| Formula | System | Method | Remark | Al Bader charge [e] | Total Bader charge on the ligands [e] | Distance the Al atom is displaced outwards [Å] | Shortest Al-surface bond distance, d_min [Å] | Number of surface atoms still bonded to the Al atom |
|---|---|---|---|---|---|---|---|---|
| α-AlF3(01-12) with one added AlF3 unit | added Al atom (originally bonded to 5 F) carrying 1 Me2amd (the surface has 1 F fewer; Me2amd = N,N'-dimethylacetamidinate), 1.92 nm² cell | r2SCAN+rVV10 | a state may be metastable | 2.60 | -0.74 | 0.47 | 1.74 | 2 |
| fluorinated (0001)-oriented alpha-phase Al2O3, fluorine areal density 15.3×10¹⁴ cm⁻² | top Al atom (originally bonded to 3 O and 3 F) carrying 1 NMe2 (the surface has 1 F fewer), in-plane supercell area: 1.37 nm2 | r2SCAN+rVV10 | - | 2.59 | -0.77 | 0.11 | 1.77 | 5 |